RhLiNa2H6 (space group P-3m1, trigonal) (+1.6% equibiaxial strain in (0001), other strain components zero) was studied in PET-MAD-S 1.6 (machine-learned potential) (remark: without LO-TO splitting), where its highest zone-center phonon equals 1869 cm-1.
SnZrSe4 (space group C2/m, monoclinic) (keeping the ZrTiSe4 lattice) was studied in r²SCAN+rVV10 (remark: without LO-TO splitting), where its highest zone-center phonon equals 270 cm-1.
CuPS3 (space group P42/mnm) (at 4 GPa) was studied in r²SCAN+D4 (remark: without LO-TO splitting), where its highest zone-center phonon equals 589 cm-1.
GaCd2LiTe4 (space group I-42m, tetragonal) (under an applied pressure of 1.5 GPa) was studied in DFT (PBEsol) (remark: without LO-TO splitting), where its highest zone-center phonon equals 343 cm-1.